crystal & system & method & remark & result \\
\hline
amorphous In-Ga-Zn oxide (In:Ga:Zn = 1:4:1) & Ga atom (bonded to 4 O; 3.45 Å from the defect) at interstitial H (charge -1; as a hydroxyl; nearest metals Zn at 2.7 Å, In at 2.7 Å, In at 3.1 Å, Zn at 3.2 Å and Ga at 3.3 Å) & DFT-r2SCAN & not checked against measurements; a learned potential made the glass; metals trap two of the electrons, and in HSE06 such forms are almost never as stable as charge +1; without the cell's charged background, about 0.2 eV higher per unit of positive charge; with the core hole its sign may differ & Ga 1s binding energy shift in the initial-state approximation, relative to the Ga mean in the pristine film 0.44 eV; initial-state chemical shift of the Ga 1s XPS binding energy from the same atom's defect-free value 0.03 eV \\
glassy TiSi2O6 & reaction Ti-O + NH3 → Ti-NH2 + H-O of one molecule with one Ti-O bond, at one 1.79 Å bond picked as typical, with the attacked Ti bonded to 4 O, and the leaving O to 1 Si and 1 Ti at an angle of 129° to the bond & r²SCAN+rVV10 & barely checked against measurements; a learned potential made the glass; other bonds change too; probably about 0.2 eV too low, to judge by coupled cluster on molecules; the search is unsure in glasses with a metal; includes the molecule's move from another atom, where it may react more easily; the attacked bond doesn't fully break & barrier height from the molecule's lowest-energy configuration adjacent to the bond 2.16 eV \\
Mg and Hf co-doped wurtzite AlN (8.33% and 8.33% of cation sites, respectively) & (0001) film at 0% biaxial strain, one quasi-random Al40Mg4Hf4N48 cell, lowest unconstrained path found for polarization reversal in 48 formula units & DFT-PBEsol & not checked against measurements & polarization switching barrier 78.8 meV per formula unit \\
amorphous phase of In-Ga-Zn-O with 10:1:1 cation stoichiometry & O atom (bonded to 2 In and 1 Zn; 2.73 Å from the defect) at an O vacancy holding one H (charge +1; as H on metal; the missing O was bonded to 2 Ga and 1 Zn; nearest metals Ga at 1.8 Å, Zn at 1.9 Å, Ga at 2.8 Å, Ga at 3.2 Å and In at 3.5 Å) & LAK on r²SCAN geometries & such values missed their lab check; a learned potential made the glass & NQCC C_Q for ¹⁷O 2.73 MHz \\
pristine Al(111) & surface Al atom (bonded to 6 Al, and to N of the adsorbate; 0.5 Å above the adsorbate-free surface's top heavy atom) beside intact adsorbed SiH3(NMe2), coverage 0.91 per nm² & r²SCAN ΔSCF on r²SCAN+rVV10 geometries & its lab check passed, but had no case like this & Al 2p3/2 binding energy (referenced to the Fermi level, calibrated to one measured line) 73.10 eV; XPS chemical shift of Al 2p3/2 from the substrate component 0.45 eV; Al 2p3/2 BE shift from the substrate line (initial-state part only) 0.51 eV; final-state (screening) contribution to the Al 2p3/2 binding energy shift from the substrate line -0.06 eV \\
the Σ9 (221)[1-10] symmetric tilt grain boundary in fcc Ag & pulled along its normal at 0 K with the lateral lattice held, 80-site bicrystal 5.8 Å across at its narrowest with boundaries 14 Å apart, 450 eV cutoff, strain counted from the clean bicrystal's length & DFT-r2SCAN & - & distance between the Ag–Ag neighbours stretched most by the load at 0% strain 2.83 Å; maximum void radius under 0% tensile strain, atomic radii not subtracted 2.2 Å \\
Si on Ga's site with added H near the interface of Si3N4 on the polar faces of Al0.25Ga0.75N & 3.2 Å into the Al0.25Ga0.75N from interface 1, the metal face, (0001), of Al0.25Ga0.75N against Si3N4 & DFT-r2SCAN & one site in one model; the passivant doesn't stay bonded at the defect; its depth differs with its charge; not checked against measurements & energy gain on capture of a free H atom (positive if bound) without change of the charge state +1 0.83 eV \\
α-cristobalite SiO2(101) surface with 4.9 single silanol groups per nm² & band of the symmetric N-C stretch of CH3 bonded to N (one mode per cell) at the reacting site after the step O-H* + SiMe2(NMe2)2 → O-SiMe2(NMe2)* + HNMe2, 1.6 nm² cell & r²SCAN+rVV10 & such values missed their lab check in r2SCAN+rVV10; the product may have lower forms & harmonic wavenumber 952 cm-1 \\